Computed values

- SrDy2CuO5 [Pnma]: r2SCAN meta-GGA nearest neighbours (Cu–O) 1.95 Å, nearest neighbours (Dy–O) 2.26 Å, nearest neighbours (Sr–O) 2.45 Å
- SmIr2P2 [P4/nmm]: r2SCAN meta-GGA nearest neighbours (Ir–P) 2.33 Å, nearest neighbours (Sm–P) 3.10 Å
- Sr2FeSnO6 [P4/mmm]: r2SCAN+U nearest neighbours (Fe–O) 1.93 Å, nearest neighbours (Sn–O) 1.99 Å, nearest neighbours (Sr–O) 2.80 Å
- ZrTa3Ni2 [Fmm2]: r2SCAN meta-GGA nearest neighbours (Ni–Ni) 2.46 Å, nearest neighbours (Ta–Ni) 2.63 Å, nearest neighbours (Zr–Ni) 2.67 Å
- KGaSn2F8 [P-1]: r2SCAN meta-GGA nearest neighbours (Ga–F) 1.86 Å, nearest neighbours (Sn–F) 2.13 Å, nearest neighbours (K–F) 2.70 Å
- Ba2Sr2CaTi5O15 [Pm]: r2SCAN meta-GGA nearest neighbours (Ti–O) 1.81 Å, nearest neighbours (Ca–O) 2.47 Å, nearest neighbours (Sr–O) 2.66 Å, nearest neighbours (Ba–O) 2.75 Å
- LaRuGeO [P4/nmm]: r2SCAN+rVV10 nearest neighbours (Ru–Ge) 2.39 Å, nearest neighbours (La–O) 2.41 Å
- Sr3Pt4Si4 [Immm]: r2SCAN meta-GGA nearest neighbours (Si–Si) 2.37 Å, nearest neighbours (Pt–Si) 2.43 Å, nearest neighbours (Sr–Si) 3.22 Å, nearest neighbours (Sr–Pt) 3.25 Å
- CuNi2SbO6 [P1]: r2SCAN+U nearest neighbours (Ni–O) 1.91 Å, nearest neighbours (Cu–O) 1.94 Å, nearest neighbours (Sb–O) 1.95 Å
- SrMgIn11 [C2/m]: r2SCAN meta-GGA nearest neighbours (In–In) 3.00 Å, nearest neighbours (Mg–In) 3.00 Å, nearest neighbours (Sr–In) 3.79 Å
- MgZrRhPd [F-43m]: r2SCAN meta-GGA nearest neighbours (Mg–Pd) 2.79 Å, nearest neighbours (Mg–Rh) 2.79 Å, nearest neighbours (Zr–Rh) 2.79 Å
- Cs2TlSc3F12 [R-3m]: r2SCAN meta-GGA nearest neighbours (Sc–F) 1.96 Å, nearest neighbours (Tl–F) 2.80 Å, nearest neighbours (Cs–F) 2.94 Å
- Eu2SBr2 [R-3m]: r2SCAN+rVV10 nearest neighbours (Eu–S) 2.96 Å, nearest neighbours (Eu–Br) 2.98 Å
- Sr8Mn3N8 [C2/m]: r2SCAN meta-GGA nearest neighbours (Mn–N) 1.71 Å, nearest neighbours (Sr–N) 2.53 Å
- RbAgSeO4 [P63]: r2SCAN meta-GGA nearest neighbours (Se–O) 1.64 Å, nearest neighbours (Ag–O) 2.30 Å, nearest neighbours (Rb–O) 2.95 Å
- TaPtGa [P63/mmc]: r2SCAN meta-GGA nearest neighbours (Pt–Ga) 2.54 Å, nearest neighbours (Ta–Ta) 2.82 Å
- CaGeBi [Cmcm]: r2SCAN+rVV10 nearest neighbours (Ge–Ge) 2.58 Å, nearest neighbours (Ge–Bi) 3.09 Å, nearest neighbours (Ca–Ge) 3.12 Å
- Fe2Pd3Au3 [Pmmm]: r2SCAN meta-GGA nearest neighbours (Fe–Pd) 2.73 Å, nearest neighbours (Pd–Au) 2.76 Å, nearest neighbours (Au–Au) 2.80 Å
- Sc2TiPt3 [Immm]: r2SCAN meta-GGA nearest neighbours (Ti–Pt) 2.61 Å, nearest neighbours (Sc–Pt) 2.78 Å
- Zr5Mn [P4/mmm]: r2SCAN meta-GGA nearest neighbours (Zr–Mn) 2.95 Å, nearest neighbours (Zr–Zr) 3.18 Å
- ScInTeO6 [P-31c]: r2SCAN meta-GGA nearest neighbours (Te–O) 1.93 Å, nearest neighbours (Sc–O) 2.10 Å, nearest neighbours (In–O) 2.21 Å
- Co(AsF6)2 [P-1]: r2SCAN+U+rVV10 nearest neighbours (As–F) 1.68 Å, nearest neighbours (Co–F) 2.04 Å
- La2Rh3GaGe4 [P-4m2]: r2SCAN meta-GGA nearest neighbours (Rh–Ge) 2.45 Å, nearest neighbours (Ga–Ge) 2.59 Å, nearest neighbours (La–Ge) 3.27 Å
- Na2ScOsO6 [C2/m]: r2SCAN meta-GGA nearest neighbours (Os–O) 1.87 Å, nearest neighbours (Sc–O) 2.07 Å, nearest neighbours (Na–O) 2.37 Å
- La4Ge2C [Cmce]: r2SCAN meta-GGA nearest neighbours (La–C) 2.59 Å, nearest neighbours (La–Ge) 3.01 Å
- double perovskite Sr2CdWO6 [P21/c]: r2SCAN meta-GGA nearest neighbours (W–O) 1.92 Å, nearest neighbours (Cd–O) 2.27 Å, nearest neighbours (Sr–O) 2.49 Å
- Mg2PdSn [P4/mmm]: r2SCAN meta-GGA nearest neighbours (Mg–Pd) 2.74 Å, nearest neighbours (Mg–Sn) 3.18 Å
- LiN3O4·2H2O [C2/c]: r2SCAN+rVV10 nearest neighbours (H–O) 0.97 Å, nearest neighbours (N–O) 1.22 Å, nearest neighbours (N–N) 1.37 Å, nearest neighbours (Li–O) 1.98 Å
- MgCoO(PO4) [P-1]: r2SCAN+U nearest neighbours (P–O) 1.53 Å, nearest neighbours (Co–O) 1.79 Å, nearest neighbours (Mg–O) 1.99 Å
- TlCrVCl6 [P-31c]: r2SCAN+U+rVV10 nearest neighbours (Cr–Cl) 2.37 Å, nearest neighbours (V–Cl) 2.48 Å, nearest neighbours (Tl–Cl) 3.14 Å
- Sr3Pd2Pt7 [R-3m]: r2SCAN meta-GGA nearest neighbours (Pd–Pt) 2.70 Å, nearest neighbours (Pt–Pt) 2.72 Å, nearest neighbours (Sr–Pt) 3.13 Å, nearest neighbours (Sr–Pd) 3.15 Å
- Na3LiPu2O6 [C2/m]: r2SCAN meta-GGA nearest neighbours (Pu–O) 2.21 Å, nearest neighbours (Li–O) 2.34 Å, nearest neighbours (Na–O) 2.39 Å